HSE06 gives InAl6P4As3 (R3m) a calculated widest gap in the density of states around E_F of 1.854 eV and a calculated energy separation between the highest filled and lowest empty states of 1.854 eV.
HSE06 predicts that MgSnBr6 (R-3) has a calculated band gap of 2.22 eV.
r²SCAN gives the neutral V_Ti defect (site 1 of 3) in ordered Hf0.25Ti0.75O2 (Cm) (36 atoms per supercell) a net spin magnetic moment per cell of 3.999 μB and a largest on-site spin moment of 0.711 μB.
PBEsol+DMFT gives Ti3V3C5N (P4/mmm) a maximum PM-phase persistent d-shell moment of 0.429 μB and a largest instantaneous d-shell magnetic moment of 1.781 μB.
PBEsol gives the neutral V_Ga defect (site 5 of 6) in InGa6As7 (Cm) (42 atoms per supercell) (remark: doubtful: it relaxed to a cell whose proportions differ from the given one's by over 8%) a net spin magnetic moment per cell of 0.564 μB and a largest on-site spin moment of 0.105 μB.
HSE06 gives CaZn2TeO6 (R3) a calculated band gap of 3.95 eV.
HSEsol predicts that a (110) slab of MgPd5Al4 (P4/mmm) (4.3 Å thick film) (remark: doubtful: it includes the strain energy of another functional's geometry) has a surface formation energy of 1.49 J m⁻².
r2SCANh predicts that the Ga_In defect (site 1 of 4) in In2AlAs3 (P1) (1 out of 12) has a calculated widest gap in the density of states around E_F of 1.307 eV and a calculated energy separation between the highest filled and lowest empty states of 1.307 eV.